Computed values

orthorhombic CsPbBr3 (Pnma)
functional: r²SCAN+rVV10
shear modulus: 9 GPa
Young's modulus: 23 GPa
measured: Young's modulus = 15.8 GPa

Rb3AuS2 (R-3c)
functional: r²SCAN+rVV10
shear modulus: 8 GPa
Young's modulus: 21 GPa

Gd2Ir3BeSi4 (P-4m2, no. 115)
functional: r2SCAN
shear modulus: 89 GPa
Young's modulus: 226 GPa

Ti2TcOs (Fm-3m, no. 225)
functional: r2SCAN
shear modulus: 105 GPa
Young's modulus: 274 GPa

PdCu4 (I4/m, no. 87)
functional: r2SCAN
shear modulus: 50 GPa
Young's modulus: 137 GPa

LuIr2Ga (Cmcm, no. 63)
functional: r2SCAN
shear modulus: 54 GPa
Young's modulus: 146 GPa

LaNi2B2 (I4/mmm, no. 139), spin-unpolarized
functional: r2SCAN
shear modulus: 48 GPa
Young's modulus: 128 GPa

CsSbClF3 (I-42m)
functional: r²SCAN+rVV10
shear modulus: 9 GPa
Young's modulus: 24 GPa

cubic K3Sb
functional: r²SCAN+rVV10
shear modulus: 9 GPa
Young's modulus: 22 GPa